RaAs2O6 (space group P-31m) (+2.4% uniaxial strain along [1-100], other dimensions held) was studied in DFT-PBEsol (remark: doubtful), where its mh* (harmonic average over directions) equals 2.334 mₑ. Within SCAN+rVV10, ordered RhSbSe0.25S0.75 (space group R3) is found to have a mh* (harmonic average over directions) of 0.379 mₑ. LiHgPS4 (space group I-4) was studied in DFT-PBEsol, where its mh* (harmonic average over directions) equals 0.929 mₑ. C8H18N2O4 (space group C2/m) (at 2 GPa) was studied in rVV10 (remark: doubtful), where its mh* (harmonic average over directions) equals 4.117 mₑ.